Simulation summary

Task: estimate the DFT-r2SCAN result for the (311) surface of C15 YNi₂ (no spin).
Answer: E_vac − EF 3.44 eV

Q: What does r2SCAN+rVV10 give for the (01-11) surface of Co₂Ga₂Ge (space group P-3m1, no. 164) (no spin)?
A: The E_vac − EF is 4.68 eV.

Q: What does DFT-r2SCAN give for the (310) surface of Fe₅Ge (space group C2/m, no. 12)?
A: The E_vac − EF is 4.63 eV.

Q: What does r2SCAN+rVV10 give for the (101) surface of Sc6ZnTe2 (space group Pnma)?
A: The E_vac − EF is 3.35 eV.

Task: estimate the DFT-r2SCAN result for the (113) surface of ScNiB₂ (space group Pnma, no. 62) (no spin).
Answer: E_vac − EF 3.94 eV

Q: What does DFT-r2SCAN give for the (001) surface of Sc₂OsPb (space group P4/mmm, no. 123)?
A: The E_vac − EF is 4.17 eV.

Task: estimate the DFT-r2SCAN result for the (130) surface of YMg₂Pt (space group Cmcm, no. 63).
Answer: E_vac − EF 3.57 eV

Task: estimate the DFT-r2SCAN result for the (331) surface of V₂CrRe (space group Fm-3m, no. 225).
Answer: E_vac − EF 4.22 eV

Q: What does DFT-r2SCAN give for the (110) surface of MnCoGa (space group I4mm, no. 107)?
A: The E_vac − EF is 4.58 eV.

Task: estimate the DFT-r2SCAN result for the (311) surface of Ag₅Au₅Zn₂ (space group C2/m, no. 12).
Answer: E_vac − EF 4.76 eV

Task: estimate the DFT-r2SCAN result for the (001) surface of Y₃GeN₂ (space group C2/m, no. 12).
Answer: E_vac − EF 3.24 eV

Q: What does DFT-r2SCAN give for the (01-15) surface of Hf₃Co₈Ga (space group R-3m, no. 166)?
A: The E_vac − EF is 4.07 eV.

Q: What does DFT-r2SCAN give for the (111) surface of KB6 (space group Pm-3m)?
A: The E_vac − EF is 4.52 eV.

Q: What does DFT (LDA) give for the (001) surface of BaTi₂As₂O (space group P4/mmm, no. 123)?
A: The E_vac − EF is 1.64 eV.

Task: estimate the r2SCAN+rVV10 result for the (01-12) surface of BiSc₃Te₂ (space group R-3m, no. 166).
Answer: E_vac − EF 3.85 eV

Task: estimate the DFT-r2SCAN result for the (31-2) surface of Mn6AlSi (space group C2/m).
Answer: E_vac − EF 4.43 eV

Task: estimate the DFT-r2SCAN result for the (20-21) surface of Zr₃N (space group P6₃22, no. 182).
Answer: E_vac − EF 3.05 eV

Q: What does DFT-r2SCAN give for the (111) surface of BiMoO4 (space group Cmcm)?
A: The E_vac − EF is 4.91 eV.

Q: What does r2SCAN+rVV10 give for the (100) surface of Ti₅N₂ (space group C2/c, no. 15)?
A: The E_vac − EF is 3.97 eV.

Task: estimate the DFT-r2SCAN result for the (102) surface of Dy4RuTe (space group Pnma).
Answer: E_vac − EF 3.28 eV

Task: estimate the DFT-r2SCAN result for the (310) surface of MnFe8 (space group I4/mmm).
Answer: E_vac − EF 4.02 eV

Task: estimate the DFT-r2SCAN result for the (301) surface of La₂Cu₂Sn (space group P4/mbm, no. 127).
Answer: E_vac − EF 3.02 eV

Task: estimate the DFT-r2SCAN result for the (111) surface of NaTl-type LiAl.
Answer: E_vac − EF 3.18 eV

Task: estimate the DFT-r2SCAN result for the (110) surface of pyrite-type RhTe₂.
Answer: E_vac − EF 4.82 eV

Task: estimate the DFT-r2SCAN result for the (110) surface of Hf₂IrN₂ (space group I4/mmm, no. 139).
Answer: E_vac − EF 3.45 eV

Task: estimate the DFT-PBEsol result for the (112) surface of Ca₅Ni₂Sb (space group I4/mcm, no. 140) (no spin).
Answer: E_vac − EF 2.58 eV

Q: What does DFT-r2SCAN give for the (105) surface of Co2Be (space group I4/mmm)?
A: The E_vac − EF is 4.67 eV.

Task: estimate the DFT-r2SCAN result for the (100) surface of Dy₂Au₃Ga₅ (space group Cmc2₁, no. 36).
Answer: E_vac − EF 4.26 eV

Q: What does DFT-r2SCAN give for the (111) surface of Sr₂PdGe₃ (space group Fmmm, no. 69)?
A: The E_vac − EF is 3.45 eV.

Task: estimate the r2SCAN+rVV10 result for the (101) surface of CaAl₄ (space group I4/mmm, no. 139).
Answer: E_vac − EF 3.30 eV

Q: What does DFT (LDA) give for the (110) surface of OsSi (space group Pm-3m, no. 221)?
A: The E_vac − EF is 5.30 eV.

Task: estimate the DFT-r2SCAN result for the (001) surface of SmTiGe (space group I4/mmm, no. 139).
Answer: E_vac − EF 2.66 eV